Simulation summary

GGA-PBEsol run on SnBi2Te4, sheet finished: ionization potential = 5.1 eV
r²SCAN run on HfSeTe, nanosheet, strained +2.4% along both in-plane axes finished: ionization potential = 5.2 eV
PBE+D3 run on AgBiCl₄, nanosheet finished: ionization potential = 6.2 eV
HSE06@PBE run on InGaS₂, nanosheet, at the lattice parameters of InGaSe₂ (remark: doubtful) finished: ionization potential = 6.6 eV
rVV10 run on W₂MoS₆, nanosheet, strained +0.5% along both in-plane axes finished: ionization potential = 5.9 eV
GGA-PBEsol run on CuBiCl₄, nanosheet finished: ionization potential = 5.0 eV
r²SCAN run on In2Ga2Se3Te, sheet, +0.75% biaxial strain in its plane (remark: doubtful) finished: ionization potential = 5.6 eV
GGA-PBEsol run on SnSSe, nanosheet (remark: doubtful) finished: ionization potential = 5.9 eV
GGA-PBE run on AsSbSTe₂, nanosheet (remark: doubtful) finished: ionization potential = 6.2 eV
r²SCAN run on Al₆TeSe₃S₂, nanosheet, at the lattice parameters of Ga₆TeSe₃S₂ (remark: doubtful) finished: ionization potential = 6.0 eV
HSE06@PBE run on WMoTe4, sheet, +0.5% biaxial strain in its plane finished: ionization potential = 4.9 eV
GGA-PBE run on germanium monosulfide (GeS), nanosheet finished: ionization potential = 5.1 eV